DFT results

Formula, Space group, Functional, Result
trigonal Na6OSe2, P-3m1, SevenNet-l3i5+D3(BJ) (machine-learned potential), Hill-averaged shear modulus G_H 21.71 GPa; polycrystalline Young's modulus (Hill) 53.75 GPa; second-order elastic constant C11 59.35 GPa; second-order elastic constant C12 16.87 GPa; second-order elastic constant C13 23.52 GPa; second-order elastic constant C33 61.76 GPa
monoclinic AsNa2O4Y, P2/m, SevenNet-l3i5 (machine-learned potential), Hill-averaged shear modulus G_H 42.34 GPa; polycrystalline Young's modulus (Hill) 108.5 GPa; isotropic Poisson ratio (VRH) 0.281; longitudinal sound speed in the polycrystalline material 5.714 km/s; transverse sound velocity v_t of the polycrystalline aggregate 3.155 km/s; Debye temperature from elastic wave velocities 441.1 K
Ag2SnSTeSe, Cc, PET-OMat-S (machine-learned potential), Hill-averaged shear modulus G_H 11.90 GPa; polycrystalline Young's modulus (Hill) 32.49 GPa; maximum phonon frequency at Γ (simulation cell) 268.4 1/cm; excess enthalpy over a mechanical mixture of Cmc21 Ag2SnSSe2 and Cmc21 Ag2SnSTe2 2.102 meV/atom; isotropic Poisson ratio (VRH) 0.365; longitudinal sound speed in the polycrystalline material 3.208 km/s
Ba4Hf3O10, I4/mmm, PBEsol, Hill-averaged shear modulus G_H 80.50 GPa; polycrystalline Young's modulus (Hill) 203.4 GPa; second-order elastic constant C11 297.2 GPa; second-order elastic constant C12 70.59 GPa; second-order elastic constant C13 74.86 GPa
orthorhombic O8Sn2TiV, Immm, PBE0, Hill-averaged shear modulus G_H 117.8 GPa; polycrystalline Young's modulus (Hill) 303.3 GPa; maximum phonon frequency at Γ (simulation cell) 810.5 1/cm; largest on-site spin moment 0.872 μ_B; isotropic Poisson ratio (VRH) 0.287; longitudinal sound speed in the polycrystalline material 8.209 km/s
trigonal ordered Ga0.5Al0.5As, P3m1, PET-OMAD-S (machine-learned potential), Hill-averaged shear modulus G_H 35.61 GPa; polycrystalline Young's modulus (Hill) 90.91 GPa; second-order elastic constant C11 119.6 GPa; second-order elastic constant C12 50.61 GPa; second-order elastic constant C13 31.90 GPa; second-order elastic constant C33 142.4 GPa
triclinic GaInLi2S3Se, P1, PET-OMat-S+D3(BJ) (machine-learned potential), Hill-averaged shear modulus G_H 18.83 GPa; polycrystalline Young's modulus (Hill) 49.39 GPa; maximum phonon frequency at Γ (simulation cell) 411.8 1/cm; excess enthalpy over a mechanical mixture of C2 Li2In2S3Se and C2 Li2Ga2S3Se 1.002 meV/atom; isotropic Poisson ratio (VRH) 0.311; longitudinal sound speed in the polycrystalline material 4.375 km/s
rhombohedral BaMgPd2, R-3m, MACE-MPA-0 (machine-learned potential), Hill-averaged shear modulus G_H 20.15 GPa; polycrystalline Young's modulus (Hill) 52.02 GPa; second-order elastic constant C11 78.07 GPa; second-order elastic constant C12 32.48 GPa; second-order elastic constant C13 23.20 GPa; second-order elastic constant C33 63.03 GPa
rhombohedral BaCsN3O6, R3, MACE-MPA-0 (machine-learned potential), Hill-averaged shear modulus G_H 5.66 GPa; polycrystalline Young's modulus (Hill) 15.49 GPa; second-order elastic constant C11 26.02 GPa; second-order elastic constant C12 12.97 GPa; second-order elastic constant C13 17.45 GPa; second-order elastic constant C33 33.16 GPa
tetragonal PtRh2Ti3, P4/mmm, PET-MAD-S 1.6 (machine-learned potential), Hill-averaged shear modulus G_H 40.61 GPa; polycrystalline Young's modulus (Hill) 112.6 GPa; second-order elastic constant C11 195.0 GPa; second-order elastic constant C12 146.6 GPa; second-order elastic constant C13 139.8 GPa; second-order elastic constant C33 255.7 GPa
monoclinic AlAs2B3NP, Cm, PET-MAD-S 1.6 (machine-learned potential), "Hill-averaged shear modulus G_H 84.84 GPa; polycrystalline Young's modulus (Hill) 212.0 GPa; maximum phonon frequency at Γ (simulation cell) 788.1 1/cm; isotropic Poisson ratio (VRH) 0.249; hardness (Vickers, empirical estimate) 12.81 GPa; longitudinal sound speed in the polycrystalline material 7.819 km/s"
Nb2TaMo4, R3m, SevenNet-l3i5 (machine-learned potential), Hill-averaged shear modulus G_H 39.24 GPa; polycrystalline Young's modulus (Hill) 111.5 GPa; second-order elastic constant C11 285.1 GPa; second-order elastic constant C12 213.1 GPa; second-order elastic constant C13 203.2 GPa; second-order elastic constant C33 282.9 GPa
Cu8Al, I4/mmm, PET-OMat-S (machine-learned potential), Hill-averaged shear modulus G_H 49.48 GPa; polycrystalline Young's modulus (Hill) 132.5 GPa; second-order elastic constant C11 225.1 GPa; second-order elastic constant C12 67.63 GPa; second-order elastic constant C13 119.9 GPa; second-order elastic constant C33 170.2 GPa
half-Heusler AlLiSn, -, LDA, Hill-averaged shear modulus G_H 35.27 GPa; polycrystalline Young's modulus (Hill) 85.98 GPa; second-order elastic constant C11 86.46 GPa; second-order elastic constant C12 33.21 GPa; second-order elastic constant C44 42.58 GPa; isotropic Poisson ratio (VRH) 0.219
cubic CdGaZr6, Pm-3, SevenNet-l3i5 (machine-learned potential), Hill-averaged shear modulus G_H 21.87 GPa; polycrystalline Young's modulus (Hill) 60.54 GPa; second-order elastic constant C11 137.2 GPa; second-order elastic constant C12 61.56 GPa; second-order elastic constant C44 14.90 GPa; isotropic Poisson ratio (VRH) 0.384
KRbMg2Bi2, P4mm, PBEsol, Hill-averaged shear modulus G_H 12.83 GPa; polycrystalline Young's modulus (Hill) 31.87 GPa; second-order elastic constant C11 48.61 GPa; second-order elastic constant C12 7.20 GPa; second-order elastic constant C13 11.98 GPa